Calculated properties

1. a 4-atom Sn cluster on Si(100)-(2×1), with one H on each dimer atom, lowest form found, unreacted with the surface: r2SCAN+rVV10 (remark: this method missed its lab check; the intact adatom is only metastable; rests on an intact structure that is metastable against reacting with the surface) cluster binding energy per atom vs. separated adatoms on the surface (positive = bound) 1.40 eV, adatom detachment energy (one atom, final state an isolated adatom) 2.30 eV
2. a 2-atom Sn cluster on monolayer 1T-SnS2, lowest form found, unreacted with the surface: HSE06+D3(BJ)//r2SCAN+rVV10 (remark: the same calculation in r2SCAN+rVV10 missed its lab check) cluster binding energy per atom vs. separated adatoms on the surface (positive = bound) 0.13 eV, adatom detachment energy (one atom, final state an isolated adatom) 0.26 eV, mean adsorption energy per atom relative to free atoms (positive = exothermic) 2.43 eV
3. 5-atom Ru cluster on TiN(111) capped by 1 ML NH occupying the N sites of the following layer, lowest-lying isomer found, unreacted with the support: RPBE (remark: the same calculation in r2SCAN+rVV10 missed its lab check; the intact adatom is only metastable; a much lower form may have been missed; rests on an intact structure that is metastable against reacting with the surface; an idealized termination) cluster binding energy per atom vs. separated adatoms on the surface (positive = bound) 0.81 eV, adatom detachment energy (one atom, final state an isolated adatom) 1.38 eV
4. a 5-atom Zn cluster on α-cristobalite SiO2(101) with 4.9 F per nm², lowest form found, unreacted with the surface: DFT (PBEsol) (remark: the same calculation in r2SCAN+rVV10 missed its lab check; a larger cell may hold a lower, longer shape) cluster binding energy per atom vs. separated adatoms on the surface (positive = bound) 0.36 eV, adatom detachment energy (one atom, final state an isolated adatom) 0.33 eV, per-atom energy with the bulk metal as zero 1.19 eV, mean adsorption energy per atom relative to free atoms (positive = exothermic) 0.40 eV, energy required to break up into separate 3- and 2-atom clusters on the surface 1.17 eV
5. 5-atom Ni cluster on the β-Si3N4(10-10) surface with NH2 and NH groups at 4.5 and 4.5 per nm², respectively, lowest-lying isomer found, unreacted with the support: DFT (PBEsol) (remark: the same calculation in r2SCAN+rVV10 missed its lab check; may include a change of the surface itself; an atom lies within the surface; rests on an intact structure that is metastable against reacting with the surface; the program warned about an electronic state) cluster binding energy per atom vs. separated adatoms on the surface (positive = bound) 1.00 eV, adatom detachment energy (one atom, final state an isolated adatom) 1.86 eV
6. supported Mg_5 cluster on bare InP(110), lowest-lying isomer found, unreacted with the support: r2SCAN+rVV10 (remark: this method missed its lab check; the intact adatom is only metastable; a larger cell may hold a lower, longer shape; the flat form isn't level) cluster binding energy per atom vs. separated adatoms on the surface (positive = bound) -0.04 eV
7. adsorbed Bi cluster of size n = 4 on Rh(111), lowest-lying isomer found, unreacted with the support: RPBE (remark: the same calculation in r2SCAN+rVV10 missed its lab check; a larger cell may hold a lower, longer shape) cluster binding energy per atom vs. separated adatoms on the surface (positive = bound) -0.04 eV, mean adsorption energy per atom relative to free atoms (positive = exothermic) 3.59 eV, energy required to break up into separate 2- and 2-atom clusters on the surface -0.17 eV
8. Mg_2 cluster on 1L-MoSe2, lowest-lying isomer found, unreacted with the support: DFT (PBEsol) (remark: the same calculation in r2SCAN+rVV10 missed its lab check; a cluster changed between flat and heaped in this method) cluster binding energy per atom vs. separated adatoms on the surface (positive = bound) 0.19 eV, adatom detachment energy (one atom, final state an isolated adatom) 0.37 eV, per-atom energy with the bulk metal as zero 1.10 eV, mean adsorption energy per atom relative to free atoms (positive = exothermic) 0.62 eV